Calculated properties

formula	symmetry	method	remark	result
ZnCoF5	C2/c	r²SCAN+U	-	average Bader volume of Zn 8.7 Å³; average Bader volume of Co 7.3 Å³; average Bader volume of F 13.8 Å³
BeAl2SiN4	No. 121	r²SCAN	-	electron DOS mass mde 0.39 m₀; Nc at 300 K 6e+18 cm^-3; energy difference between the first and second conduction bands 1.66 eV; hole effective mass 1.3 m₀; hole DOS effective mass 7.3 m₀; effective DOS Nv (T = 300 K) 4.9e+20 cm^-3
LiNd4AuO8	No. 65	HSE	4f levels left out	calculated Eg 3.46 eV
K2HgGeTe4	No. 121	r²SCAN+rVV10	-	E_hull 0.0 meV/atom; cohesive energy Ec 2.72 eV/atom; mass per unit volume 5.47 g cm⁻³; ΔEf with SOC -0.635 eV/atom
Rb2Pt(IO3)6	No. 148	r²SCAN	-	bulk modulus K 28 GPa
Ag4Au5Sn	No. 123	r²SCAN	-	Sn 5p orbital occupancy per atom 2.6; Sn 5p-band center vs. EF (occupied states) -4.17 eV
PmSeCl	No. 11	r²SCAN+rVV10	-	formation enthalpy -2.44 eV/atom
LaVO2(IO3)4·H2O	P21	HSE	-	calculated minimum direct energy gap 4.40 eV; calculated band gap including spin-orbit coupling 4.39 eV; calculated minimum vertical band gap in the presence of SOC 4.39 eV
RbLiTlCl3	P21/m	r²SCAN+rVV10	-	electric field gradient Vzz at Rb -2.21 ×10²¹ V/m²; electric field gradient asymmetry η at the rubidium nucleus 0.40; unsigned quadrupole coupling constant (QCC) of Rb 7.12 MHz; frequency of the uppermost Rb NQR line 3.65 MHz; electric field gradient Vzz at Li 0.068 ×10²¹ V/m²; electric field gradient asymmetry η at the lithium nucleus 0.70
LiGaCr4Se8	No. 216	r²SCAN	-	magnetic moment 0.86 μ_B/atom
Ba2CoZn4	No. 139	r²SCAN	-	Bader partial charge averaged over Ba sites 1.21 e; Bader partial charge averaged over Co sites -0.60 e; Bader partial charge averaged over Zn sites -0.46 e
CaMgAgAu	No. 216	r²SCAN	-	electronic density of states at the Fermi level N(EF) 0.42 per eV per atom
ZrIrCu4	No. 216	r²SCAN	-	real dielectric function ε1(633 nm) 9.2; imaginary part of the dielectric function at 633 nm 18
Sr3CaMnO6	R-3c	r²SCAN+U shifted to the HSE06 gap	-	n(E ⊥ c) at 589 nm 2.06; c-axis refractive index at 589 nm 2.11
C14H17BrCl2N2S	No. 2	r²SCAN + SOC	-	spin splitting of the valence band 0.00 meV; α (VB spin splitting) 0.00 eV Å; conduction band spin-splitting energy 0.00 meV; conduction-band spin-splitting coefficient α 0.00 eV Å
CsZnInAs2	No. 12	r²SCAN+rVV10	-	Cs 5p orbital occupancy per atom 6.0; DOS-weighted average of E − E_VBM over occupied Cs 5p states -9.26 eV; Zn 3d orbital occupancy per atom 10; DOS-weighted average of E − E_VBM over occupied Zn 3d states -7.13 eV; In 5s orbital occupancy per atom 1.1; DOS-weighted average of E − E_VBM over occupied In 5s states -6.10 eV